Simulation summary

TaVNi6 (Cmmm), [100] axis strained uniaxially by +3% / HSE06 hybrid DFT (remark: without LO-TO splitting) / highest optical phonon frequency at Γ: 289 1/cm
CdZn4Se4Te (Imm2) / TM (remark: doubtful: it includes the strain energy of another functional's geometry) / formation energy per atom: -0.52 eV/atom
OsRuAs4 (P2/m) / PET-MAD-S 1.6 (machine-learned potential) / mean atomic volume: 17.1 Å³ per atom
dicobalt silicide (Co2Si) (Fm-3m), constrained to the Ir2Si lattice / HSE06 hybrid DFT (remark: doubtful) / minimum optical phonon frequency ω_min at the Γ point (imaginary modes negative): 160.3 1/cm
Mg2NiCu (Fm-3m) / vdW-DF2 / mean atomic volume: 15.5 Å³ per atom
ScLa2Ga3 (P4/mmm) / AM05 / density of states N(E) averaged over approximately EF ± 0.2 eV: 0.583 states/eV per atom
ordered ZrS0.5Se0.5Te (P3m1), [11-20] axis strained uniaxially by -0.5% / rVV10 / mean atomic volume: 27.9 Å³ per atom
In4Co4BiSb3 (P-43m), [110] axis strained uniaxially by +2% / HSE06 hybrid DFT / calculated bandgap energy: 0.00 eV